Simulation summary

r²SCAN predicts that Sr2SiO4 (I4/mmm) has a density of 5.285 g/cm³, a mean distance to the nearest neighbour of 2.028 Å, a lattice constant a of 3.705 Å, a lattice constant c of 12.24 Å and a mean distance from the Si site to its 6 nearest neighbours of 1.833 Å. Experiment gives Sr2SiO4 (orthorhombic, Pnma) a density of 4.506 g/cm³.
r²SCAN predicts that VWAgPt (Pmmm) has a density of 14.81 g/cm³, a mean distance to the nearest neighbour of 2.693 Å, a lattice constant a of 3.746 Å, a lattice constant b of 3.871 Å, a lattice constant c of 4.156 Å and a mean distance from the Ag site to its 12 nearest neighbours of 2.777 Å.
r²SCAN gives NbW intermetallic (Pmm2) a density of 13.38 g/cm³, a mean distance to the nearest neighbour of 2.629 Å, a lattice constant a of 5.140 Å, a lattice constant b of 5.187 Å, a lattice constant c of 5.152 Å and a mean distance from the Nb site to its first shell of neighbours of 2.976 Å.
r²SCAN predicts that WCuPtNi (I-4m2) has a density of 15.79 g/cm³, a mean distance to the nearest neighbour of 2.594 Å, a lattice constant a of 3.669 Å, a lattice constant c of 7.835 Å and a mean distance from the Cu site to its 12 nearest neighbours of 2.654 Å.
HSE predicts that thallium yttrium sulfide (TlYS2) (R3m) has a density of 5.625 g/cm³, a mean distance to the nearest neighbour of 2.858 Å, a lattice constant a of 4.003 Å, a lattice constant c of 22.81 Å and a mean distance from the Tl site to its 6 nearest neighbours of 3.271 Å.
HSE gives ZnAg2SiS2Se2 (C2) a density of 4.869 g/cm³, a mean distance to the nearest neighbour of 2.312 Å, a lattice constant a of 13.38 Å, a lattice constant b of 5.433 Å, a lattice constant c of 5.439 Å and a β of the conventional cell of 113.6 °.
HSE predicts that BaY2O4 (Cmcm) has a density of 5.725 g/cm³, a mean distance to the nearest neighbour of 2.307 Å, a lattice constant a of 3.422 Å, a lattice constant b of 11.29 Å, a lattice constant c of 11.38 Å and a mean distance from the Y site to its 6 nearest neighbours of 2.311 Å.
r²SCAN gives Al4NP2Bi (Pmm2) a density of 4.180 g/cm³, a mean distance to the nearest neighbour of 2.263 Å, a lattice constant a of 3.730 Å, a lattice constant b of 3.773 Å, a lattice constant c of 11.09 Å and a mean distance from the Al site to its first shell of neighbours of 2.219 Å.
r²SCAN predicts that Hf2PdPt3 intermetallic (P4mm) has a density of 16.98 g/cm³, a mean distance to the nearest neighbour of 2.781 Å, a lattice constant a of 3.434 Å, a lattice constant c of 8.695 Å and a mean distance from the Pt site to its 10 nearest neighbours of 2.850 Å.
GGA-PBEsol gives ScZrGa intermetallic (I4mm) a density of 5.734 g/cm³, a mean distance to the nearest neighbour of 2.907 Å, a lattice constant a of 3.178 Å, a lattice constant c of 11.81 Å and a mean distance from the Ga site to its 12 nearest neighbours of 2.998 Å.
r²SCAN predicts that In3As2Sb (Pmn21) has a density of 5.564 g/cm³, a mean distance to the nearest neighbour of 2.673 Å, a lattice constant a of 4.424 Å, a lattice constant b of 13.32 Å, a lattice constant c of 6.240 Å and a mean distance from the In site to its 4 nearest neighbours of 2.713 Å.
r²SCAN predicts that Ti4GaGe (P-6m2) has a density of 5.866 g/cm³, a mean distance to the nearest neighbour of 2.623 Å, a lattice constant a of 4.491 Å, a lattice constant c of 5.409 Å and a mean distance from the Ge site to its 11 nearest neighbours of 2.792 Å.
GGA-PBEsol predicts that ordered Rb0.5Na0.5MgP (P4mm) has a density of 2.478 g/cm³, a mean distance to the nearest neighbour of 2.832 Å, a lattice constant a of 4.359 Å, a lattice constant c of 7.723 Å and a mean distance from the Rb site to its 13 nearest neighbours of 3.627 Å.
GGA-PBEsol gives ZrBa2GeO6 (Fm-3m) a density of 6.797 g/cm³, a mean distance to the nearest neighbour of 2.133 Å, a lattice constant a of 8.053 Å and a mean distance from the Ge site to its 6 nearest neighbours of 1.934 Å.
r²SCAN gives VRuCu2 intermetallic (P4/mmm) a density of 9.373 g/cm³, a mean distance to the nearest neighbour of 2.459 Å, a lattice constant a of 3.478 Å, a lattice constant c of 4.089 Å and a mean distance from the Cu site to its 12 nearest neighbours of 2.609 Å.
r²SCAN gives magnesium palladium hydride (Mg2PdH4) (I4/mmm) a density of 4.170 g/cm³, a mean distance to the nearest neighbour of 1.827 Å, a lattice constant a of 3.124 Å, a lattice constant c of 12.98 Å and a mean distance from the Mg site to its 8 nearest neighbours of 2.113 Å.
r²SCAN gives Mg4Bi2O (I4/mmm) a density of 6.210 g/cm³, a mean distance to the nearest neighbour of 2.421 Å, a lattice constant a of 4.405 Å, a lattice constant c of 14.64 Å and a mean distance from the Mg site to its first shell of neighbours of 2.200 Å.
r2SCAN+D3(BJ) gives GaAgP2Se4S2 (C2) a density of 4.552 g/cm³, a mean distance to the nearest neighbour of 2.225 Å, a lattice constant a of 6.240 Å, a lattice constant b of 10.87 Å, a lattice constant c of 6.961 Å and a β of the conventional cell of 106.8 °.
HSE gives ordered LiZnAs0.5P0.5 (Cm) a density of 4.332 g/cm³, a mean distance to the nearest neighbour of 2.497 Å, a lattice constant a of 15.05 Å, a lattice constant b of 4.084 Å, a lattice constant c of 7.078 Å and a β of the conventional cell of 118.0 °.
r²SCAN gives Cu2MgSiTe4 (I-42m) a density of 5.153 g/cm³, a mean distance to the nearest neighbour of 2.590 Å, a lattice constant a of 6.136 Å, a lattice constant c of 11.81 Å and a mean distance from the Mg site to its 4 nearest neighbours of 2.809 Å.
r2SCAN+D3(BJ) predicts that InGa3Bi4S4 (P1) has a density of 6.398 g/cm³, a mean distance to the nearest neighbour of 2.507 Å, a lattice constant a of 6.377 Å, a lattice constant b of 7.869 Å, a lattice constant c of 7.943 Å and a mean distance from In to its 4 nearest neighbours of 2.642 Å.
r²SCAN predicts that Ni2AgAl3 (P4/mmm) has a density of 6.425 g/cm³, a mean distance to the nearest neighbour of 2.527 Å, a lattice constant a of 2.872 Å, a lattice constant c of 9.597 Å and a mean distance from the Ni site to its 8 nearest neighbours of 2.478 Å.
r²SCAN gives Co2Si2Ge (P-3m1) a density of 6.687 g/cm³, a mean distance to the nearest neighbour of 2.266 Å, a lattice constant a of 3.899 Å, a lattice constant c of 4.654 Å and a mean distance from the Si site to its 11 nearest neighbours of 2.561 Å.
r²SCAN gives AgBaIrH6 (F-43m) a density of 6.668 g/cm³, a mean distance to the nearest neighbour of 1.901 Å, a lattice constant a of 7.616 Å and a mean distance from the Ag site to its 12 nearest neighbours of 2.703 Å.
r²SCAN gives Ga3NSb2 (I-4m2) a density of 5.887 g/cm³, a mean distance to the nearest neighbour of 2.368 Å, a lattice constant a of 3.965 Å, a lattice constant c of 16.74 Å and a mean distance from the Ga site to its first shell of neighbours of 2.368 Å.
r²SCAN predicts that Nb7MoC4 (P3m1) has a density of 7.908 g/cm³, a mean distance to the nearest neighbour of 2.174 Å, a lattice constant a of 6.246 Å, a lattice constant c of 4.937 Å, a mean distance from Mo to its 3 nearest neighbours of 2.142 Å and a mean distance from Nb to its 3 nearest neighbours of 2.190 Å.
r²SCAN gives indium gallium aluminum arsenide (In3Ga2Al2As7) (R3m) a density of 5.006 g/cm³, a mean distance to the nearest neighbour of 2.491 Å, a lattice constant a of 4.141 Å, a lattice constant c of 71.19 Å and a mean distance from the As site to its 4 nearest neighbours of 2.540 Å.
HSE predicts that CaFeO4 (I41/a) has a density of 3.568 g/cm³, a mean distance to the nearest neighbour of 1.765 Å, a lattice constant a of 5.003 Å, a lattice constant c of 11.90 Å and a mean distance from the Fe site to its 4 nearest neighbours of 1.627 Å.
r2SCAN+rVV10 predicts that Ge2BiSbS5 (R3m) has a density of 5.018 g/cm³, a mean distance to the nearest neighbour of 2.622 Å, a lattice constant a of 3.842 Å, a lattice constant c of 49.42 Å and a mean distance from the S site to its first shell of neighbours of 2.762 Å.
r²SCAN gives strontium rhodium phosphide (SrRh2P2) (P3221) a density of 6.391 g/cm³, a mean distance to the nearest neighbour of 2.448 Å, a lattice constant a of 6.732 Å, a lattice constant c of 7.057 Å and a mean distance from the Rh site to its 4 nearest neighbours of 2.329 Å.
GGA-PBEsol gives Cu3Ni2 intermetallic (C2/m) a density of 9.362 g/cm³, a mean distance to the nearest neighbour of 2.398 Å, a lattice constant a of 11.45 Å, a lattice constant b of 3.998 Å, a lattice constant c of 2.423 Å and a β of the conventional cell of 100.0 °.
r²SCAN gives NbRuPtAl intermetallic (I-4m2) a density of 11.42 g/cm³, a mean distance to the nearest neighbour of 2.737 Å, a lattice constant a of 4.057 Å, a lattice constant c of 7.351 Å and a mean distance from the Pt site to its 12 nearest neighbours of 2.781 Å.